Computed values

When I substituting for C in 3C-silicon carbide (space group No. 216) (net charge +1 e) is calculated with HSE06 (remark: from a small supercell, whose images affect the defect strongly), the I-Si bond length (4 nearest Si atoms) is 2.43 angstrom and the I–Si stretching force constant for the 4 nearest Si neighbors is 8.4 eV/Å².